With DFT (PBEsol), we obtain for MnAgCuAl (space group F-43m) a net spin moment of 0.90 μB/atom.
With BEEF-vdW, we obtain for the (11-20) surface of Ir3Co (space group R-3m) (6.7 Å film) a net spin moment of 0.53 μB/atom.
With HISS, we obtain for CaCo2As2 (space group P4/nmm) a net spin moment of 0.22 μB/atom.
Calculations on the (10-10) surface of Zr₃Mn₃Ge₂Si (space group No. 189) (11.3 Å film) with HSEsol yield a net spin moment of 0.98 μB/atom.
With hybrid DFT (HSE06), we obtain for Ca3Co4Ga2 (space group C2/m) a net spin moment of 0.67 μB/atom.
With DFT (r2SCAN), we obtain for IrCo7Ni2 (space group C2/m) a net spin moment of 1.47 μB/atom.
With hybrid DFT (HSE06), we obtain for the (100) surface of iron silicide (Fe₇Si) (space group No. 139) (5.9 Å film) a net spin moment of 2.44 μB/atom.
Calculations on the (100) surface of W-Mn compound W₄Mn (space group No. 87) (3.4 Å film) with hybrid DFT (HSE06) yield a net spin moment of 0.76 μB/atom.
Calculations on the (001) surface of MnIr4 (space group I4/m) (5.7 Å film) with hybrid DFT (HSE06) (remark: not the ground state) yield a net spin moment of 0.51 μB/atom.
Calculations on the Mg-Sc-Co compound Mg₂Sc₂Co (space group No. 139) with DFT (LDA) yield a net spin moment of 0.13 μB/atom.
With HSEsol, we obtain for the (100) surface of Fr₂MoOCl₅ (space group No. 107) (14.5 Å film) a net spin moment of 0.11 μB/atom.
Calculations on the (101) surface of Co-Al compound Co₈Al (space group No. 139) (9.4 Å film) with hybrid DFT (HSE06) yield a net spin moment of 1.67 μB/atom.